DFT results

Compound & Space group & System & Functional & Remark & E$_{vac}$ − E$_{VBM}$ [eV] & expt. \\
\hline
wurtzite CdTe(11$\bar{2}$0) slab & - & 11.5 Å film & optB88-vdW & - & 5.51 & CdTe (F-43m): ionisation energy = 5.78 eV \\
ZrNCl & R$\bar{3}$m, no. 166 & ultrathin sheet, 1 layer & rev-vdW-DF2 & - & 6.85 & - \\
Ba2SnPbO6 & - & (100) film, about 9 Å thick, with S for the outermost O & HSEsol & - & 7.29 & - \\
MoSeTe & P6$_3$mc, no. 186 & ultrathin sheet, 3 layers & PBE+D3(BJ) & doubtful & 5.43 & - \\